DFT results

A pair made of a Be-for-B substitution and a N vacancy in zinc-blende BN (charge -1, spin 1/2, about Cs symmetry, nucleus: B with 3 N at 1.54 to 1.57 Å, with the most spin) was studied in PBEsol on HSE06 geometries, where its ¹¹B isotropic HFCC equals 241 MHz, its A$_{dip}$(¹¹B) (A∥ = A$_{iso}$ + 2A_dip) equals 32.4 MHz, its boron-11 quadrupole coupling constant (QCC) equals -0.71 MHz and its spin density integrated over the atom's Voronoi cell equals 0.454 electrons.